1. amorphous InGaZnO4, Zn atom (bonded to 4 O; 3.82 Å from the defect) at an O vacancy (charge 0; the missing O was bonded to 1 In, 1 Ga and 2 Zn; nearest metals Ga at 1.5 Å, Zn at 1.7 Å, In at 2.3 Å, Zn at 2.6 Å and Zn at 3.3 Å): LAK on r2SCAN geometries (remark: such values missed their lab check; a learned potential made the glass) ⁶⁷Zn C_Q 23.2 MHz